compound & space group & system & method & result \\
\hline
Y$_{3}$ThAs$_{4}$(201) surface & Cmmm & - & r2SCAN & work function Φ 3.32 eV \\
Mg$_{5}$CdO$_{6}$ & C2/m & - & r2SCAN & highest principal lattice thermal conductivity (LTC) at 300 K from an r2SCAN phonon BTE calculation 10.03 W/mK \\
half-Heusler ScNiSb & - & temperature: 600, bands: hse06 & Boltzmann transport with scattering in proportion to the density of states (r2SCAN's bands fitted to HSE06's, with spin-orbit coupling) & thermopower of the undoped material at 600 K with DOS-proportional scattering 253 μV K⁻¹ \\
As3TeSe2 & P-3m1 & - & r2SCAN+rVV10 & formation energy -0.05 eV/atom \\
germanium ditelluride & P2$_{1}$/c & temperature: 900, bands: hse06, carriers: holes, doping: 19 & strained cells' levels (r2SCAN, without spin-orbit coupling) & deformation potential constant for holes 2.9 eV \\
MAX-phase Ti$_{2}$GaC & - & - & r2SCAN & cell volume per atom 13.6 Å³/atom \\
CdSc$_{2}$O$_{2}$ & I4/mmm & - & r2SCAN with the coupling to phonons & Sommerfeld constant from r2SCAN with any spin-orbit coupling correction included 2.93 mJ/(mol K²) \\
MgNi$_{4}$O$_{8}$ & Imm2 & - & r2SCAN+U & net magnetization 0.15 μB/atom \\
CaMg3O4 & Imm2 & (101) surface & r2SCAN & surface formation energy 0.95 J m⁻² \\
MgHg$_{2}$Se$_{3}$ & Imm2 & - & PBEsol, harmonic & minimum PBEsol ω$_{opt}$ at Γ (< 0 if imaginary) 24 cm-1; highest zone-centre vibrational frequency in PBEsol neglecting LO–TO splitting 278 cm-1; lowest cell-doubling zone-boundary phonon frequency from PBEsol (imaginary frequencies given as negative) 19 cm-1; most negative imaginary-mode wavenumber calculated with the PBEsol functional (0 if none) 0 cm-1; ω$_{max}$ (PBEsol phonons) 281 cm-1; ⟨ω$_{ph}$⟩ from PBEsol 129 cm-1 \\
aluminum diboride & P6/mmm & - & r2SCAN, at 300 K with vibrations & equilibrium volume at 300 K (r2SCAN + phonons) 8.61 Å³/atom \\
GaSbSe$_{3}$ & Pnma & - & a calculation of effective masses (r2SCAN on HSE06+D3's structure, without spin-orbit coupling) & splitting between the spin-up and spin-down valence band maxima 0.00 eV \\